First-principles data

Q: What does DFT (r2SCAN) give for interstitial N ($\mathrm{N_{i}}$) in PtAl$_{2}$ (platinum dialuminide) (space group Fm-3m, #225) (most stable site, N next to 4 Al, host Pt displaced off the lattice sites, N taken from N2 gas) (remark: not checked against measurements; the lowest interstitial has a host atom off its site, which may take a high barrier to reach; in the undisturbed crystal it would dissolve less, bind to vacancies much more strongly and perhaps move faster)?
A: The dissolution energy neglecting zero-point vibrations is 0.31 eV and the ZPE-corrected solution energy is 0.32 eV.

Task: estimate the DFT (r2SCAN) result for an O atom (bonded to 2 Ga and 2 Zn; 3.34 Å from the defect) at an O vacancy holding two H (charge 0; as two H on metals; the missing O was bonded to 4 Zn; nearest metals Zn at 1.6 Å, Zn at 1.8 Å, Zn at 2.3 Å, Zn at 2.6 Å and Zn at 3.4 Å) in amorphous Ga-Zn-O with Ga:Zn = 1:2 (remark: not checked against measurements; a learned potential made the glass; with the core hole its sign may differ).
Answer: initial-state ΔBE(O 1s) vs. the O mean in the defect-free film 0.22 eV and O 1s binding energy shift in the initial-state approximation, relative to the same atom without the defect 0.02 eV

Q: What does PBEsol ΔSCF on r2SCAN+rVV10 geometries give for a surface Co atom (bonded to 7 Si, and to I of the adsorbate; 0.6 Å below the adsorbate-free surface's top heavy atom) beside reacted TiI4 (split into I3Ti (on Co and Si) and I (on Co and Si)) on bare CoSi2(111), ending in a Si-Co-Si trilayer (coverage 0.91 per nm²) (remark: its lab check passed, but had no case like this; other products may be lower)?
A: The E$_{B}$(Co 2p3/2) − E$_{B}$(substrate Co 2p3/2) is -0.18 eV.

Q: What does ωB97X-D3(BJ) give for the transition state for the gas-phase ligand-exchange reaction WO$_{2}$Cl$_{2}$ + In(CH$_{3}$)$_{3}$ → WO$_{2}$(CH$_{3}$)Cl + In(CH$_{3}$)$_{2}$Cl (singlet path)?
A: The d(W–Cl) of the breaking bond is 2.26 Å, the MBO(W–Cl) for the breaking bond is 1.13, the d(In–C) of the breaking bond is 2.20 Å, the MBO(In–C) for the breaking bond is 0.87, the forming W–C bond length is 3.12 Å and the Mayer bond order of the forming W-C bond is 0.19.

Q: What does DD-r2SCAN give for the N-Zn pair ($\mathrm{N_{Si}}$–$\mathrm{Zn_{Si}}$) in silicon-I (net spin 1 μB at charge 0 and 0 μB at charge -1)?
A: The transition level ε(-/0) measured from the VBM is 0.23 eV and the transition level ε(-/0) measured down from the CBM is 0.92 eV.

Task: estimate the LAK on r2SCAN geometries result for an O atom (neighbours Ga at 1.80 Å (which has 4 O), Ga at 1.95 Å (5 O), Ga at 2.12 Å (4 O); 2.65 Å from the defect) at an O vacancy holding one H (charge 0; as H on metal; the missing O was bonded to 1 In and 2 Ga; nearest metals Ga at 1.8 Å, Ga at 2.2 Å, In at 2.2 Å, Ga at 2.9 Å and Ga at 3.3 Å) in amorphous In-Ga-O with In:Ga = 1:5 (remark: not checked against measurements; a learned potential made the glass; it may ionize in a larger cell; this form is never the stable one in HSE06).
Answer: A$_{iso}$(¹⁷O) -34.1 MHz, smallest-magnitude principal component of the oxygen-17 hyperfine interaction -26.7 MHz, ¹⁷O hyperfine coupling A$_{yy}$ (intermediate-magnitude principal value) -26.9 MHz and largest-magnitude principal component of the oxygen-17 hyperfine interaction -48.8 MHz

Task: estimate the PBE0-D3(BJ)/SMD//B3LYP-D4 with no outer waters result for the aqueous conversion of [Pt(C2H6NO)(OH)3(H2O)] (octahedral, singlet, ligand bound by 1 alcohol O and 1 amine N) to [Pt(C2H7NO)(OH)4] (octahedral, singlet, ligand bound by 1 alcohol OH and 1 amine N, protonated at coordinated alcohol O) (balanced by liquid water; ligand, in any protonation state: ethanolamine) (remark: not checked against measurements).
Answer: standard Gibbs free energy change at 25 °C 10.4 kJ mol⁻¹

Task: estimate the BEEF-vdW on rev-vdW-DF2 geometries result for an ordered monolayer of the carboxylic acid C19H38O2 (R-COOH → RCOO* + ½ H2, R = octadecyl) on bare Pd(111) (4.36 molecules per nm², 2 per cell) (remark: not checked against measurements; r2SCAN+rVV10's magnetism here may be an artefact).
Answer: monolayer formation energy per molecule from the uncoated substrate and the vapor (negative values favorable) -1.13 eV and Φ$_{bare}$ 5.47 eV